Simulation summary

## *Ir(CH2CHCH2) → *Ir + *CH2CHCH2 on Ir(111)
r²SCAN+rVV10//rev-vdW-DF2 results
remark: the same calculation in rev-vdW-DF2 missed its lab check
ETS − EIS, with the adsorbed reactant as initial state: 1.11 eV

## elementary step C2H5* + * → CH3* + CH2* on Pt(111)
rev-vdW-DF2 results
remark: this method missed its lab check
ETS − EIS, with the adsorbed reactant as initial state: 1.62 eV

## SiCl3F(ads) → SiCl2F(ads) + Cl(ads) on Si-terminated PtSi(011) (axes b < a < c)
rev-vdW-DF2 results
remark: this method missed its lab check
ETS − EIS, with the adsorbed reactant as initial state: 0.42 eV
TS energy vs. gas-phase reactant: 0.05 eV

## reaction cyclo[CCCHCHCH]* → CHCHCHCC* on Ni/Si-terminated NiSi(111) precovered with 13.0 Si per nm², periodic surface cell of 1.16 square nanometres
rev-vdW-DF2 results
remark: this method missed its lab check on clean surfaces' barriers; the surface itself rearranges
ETS − EIS, with the adsorbed reactant as initial state: 2.21 eV
reverse activation barrier from the adsorbed product: 1.14 eV
TS energy shift, covered minus clean surface, gas-referenced: 0.21 eV

## reaction Ti(NH2)(Cp)* → TiCp(NH)* + H* on N/Ti-terminated TiN(100)
optB88-vdW//rev-vdW-DF2 results
remark: the same calculation in rev-vdW-DF2 missed its lab check
ETS − EIS, with the adsorbed reactant as initial state: 1.12 eV

## the reaction Mo(NH)(CO)4* → Mo(CO)4* + NH* on Mo/N-terminated β-Mo2N(001)
rev-vdW-DF2 results
remark: this method missed its lab check
ETS − EIS, with the adsorbed reactant as initial state: 0.60 eV

## the reaction RhCl(CO)2* → RhCl(CO)* + CO* on Rh(111) precovered with 3.0 Cl per nm², 1.01 nm² cell
r²SCAN+rVV10//rev-vdW-DF2 results
remark: the same calculation in rev-vdW-DF2 missed its lab check on clean surfaces' barriers; the slab's lower magnetic state isn't used
ETS − EIS, with the adsorbed reactant as initial state: 0.14 eV
reverse activation barrier from the separately adsorbed products: 0.62 eV
TS energy vs. gas-phase reactant: -3.82 eV
TS energy shift, covered minus clean surface, gas-referenced: 0.00 eV

## COH* → CO* + H* on Ru(0001)
r²SCAN+rVV10//rev-vdW-DF2 results
remark: the same calculation in rev-vdW-DF2 missed its lab check
ETS − EIS, with the adsorbed reactant as initial state: 1.03 eV

## *CH3C → *CH2C + *H on NbSi2(10-12) (Si-terminated)
RPBE//rev-vdW-DF2 results
remark: the barrier may be too low, as DFT didn't follow the whole path
ETS − EIS, with the adsorbed reactant as initial state: 1.00 eV

## CH4* → CH3* + H* on Mo(110) precovered with 7.1 × 10¹⁴ CH3 cm⁻², periodic surface cell of 1.12 square nanometres
RPBE//rev-vdW-DF2 results
remark: the layer rearranges into a higher form than its reference, and a lower one may exist; the reactant is unbound in this method, so this means little
ETS − EIS, with the adsorbed reactant as initial state: 1.60 eV

## ligand-loss step Ir(cyclo[CCHCHCHCH])(ad) → cyclo[CCHCHCHCH](ad) + Ir(ad) on the Al/Ir-terminated (110) facet of IrAl
RPBE//rev-vdW-DF2 results
ETS − EIS, with the adsorbed reactant as initial state: 1.43 eV

## *AlCl2I → *AlClI + *Cl on Al3Ta(110) (Al-terminated)
r²SCAN+rVV10//rev-vdW-DF2 results
remark: the same calculation in rev-vdW-DF2 missed its lab check
ETS − EIS, with the adsorbed reactant as initial state: 0.55 eV
TS energy vs. gas-phase reactant: -2.00 eV

## *CH3N → *CH2N + *H on Mo3Si(110) (Si-terminated)
r²SCAN+rVV10//rev-vdW-DF2 results
remark: the same calculation in rev-vdW-DF2 missed its lab check
ETS − EIS, with the adsorbed reactant as initial state: 0.89 eV

## reaction Ta((CH3)3CNH)(NH2)* → Ta((CH3)3CN)(NH2)* + H* on N-terminated ε-TaN(10-11)
optB88-vdW//rev-vdW-DF2 results
remark: the same calculation in rev-vdW-DF2 missed its lab check; the barrier may be too low, as DFT didn't follow the whole path
ETS − EIS, with the adsorbed reactant as initial state: 0.64 eV

## CH3C* ⟶ CH2C* + H* dissociation on the mixed Ru/Si-terminated (110) facet of RuSi (CsCl type)
r²SCAN+rVV10//rev-vdW-DF2 results
remark: the same calculation in rev-vdW-DF2 missed its lab check
ETS − EIS, with the adsorbed reactant as initial state: 0.41 eV

## the reaction C2H6* → 2 CH3* on Si-terminated NiSi2(111)
r²SCAN+rVV10//rev-vdW-DF2 results
remark: the same calculation in rev-vdW-DF2 missed its lab check
ETS − EIS, with the adsorbed reactant as initial state: 2.07 eV
TS energy vs. gas-phase reactant: 1.86 eV

## reaction Al(CH3)2(Cp)* → Al(CH3)2* + (Cp)* on Al-terminated RuAl(100)
optB88-vdW//rev-vdW-DF2 results
remark: the same calculation in rev-vdW-DF2 missed its lab check
ETS − EIS, with the adsorbed reactant as initial state: 0.21 eV
TS energy vs. gas-phase reactant: -1.44 eV

## CHCNH2* → CCNH2* + H* on Co(0001)
r²SCAN+rVV10//rev-vdW-DF2 results
remark: the same calculation in rev-vdW-DF2 missed its lab check
ETS − EIS, with the adsorbed reactant as initial state: 1.16 eV
TS energy vs. gas-phase reactant: -2.13 eV

## the reaction AlH(N(CH3)3)* → AlH* + N(CH3)3* on Al/Sc-terminated Al3Sc(111)
optB88-vdW//rev-vdW-DF2 results
remark: the same calculation in rev-vdW-DF2 missed its lab check
ETS − EIS, with the adsorbed reactant as initial state: 0.54 eV

## the reaction Ti(CH3)2* → Ti(CH3)* + CH3* on Si-terminated C49-TiSi2(021) (axes a < c < b)
rev-vdW-DF2 results
remark: this method missed its lab check; a bond is so stretched that an adsorbate may be little more than its pieces; the path may not begin at the reactant's pose; DFT didn't follow the whole path
ETS − EIS, with the adsorbed reactant as initial state: 0.17 eV

## reaction Cu(cyclo[CH2CH2CHCHCH2CHCHCH])(hfac)* → Cu(hfac)* + cyclo[CH2CH2CHCHCH2CHCHCH]* on Al-terminated θ-CuAl2(001), hfac: hexafluoroacetylacetonate
RPBE//rev-vdW-DF2 results
remark: a pose with a barely broken bond is lower; the saddle has no imaginary mode on a rigid slab; further bonds break past the saddle
ETS − EIS, with the adsorbed reactant as initial state: 1.10 eV

## *CH3CH2CH3 → *CH3CH2CH2 + *H on Al3Ti(110) (Al-terminated)
r²SCAN+rVV10//rev-vdW-DF2 results
remark: the same calculation in rev-vdW-DF2 missed its lab check
ETS − EIS, with the adsorbed reactant as initial state: 1.68 eV
TS energy vs. gas-phase reactant: 1.42 eV

## cleavage of oxygen from surface-bound CH3O, with CH3 and O both staying adsorbed, on tetragonal WSi2(112) terminated by silicon
RPBE//rev-vdW-DF2 results
remark: the surface itself rearranges
ETS − EIS, with the adsorbed reactant as initial state: 2.13 eV

## the reaction CH3NC(CH3)NCH2* → CH3NC(CH3)NCH* + H* on Ni(111)
rev-vdW-DF2 results
remark: this method missed its lab check
ETS − EIS, with the adsorbed reactant as initial state: 0.57 eV
TS energy vs. gas-phase reactant: -2.03 eV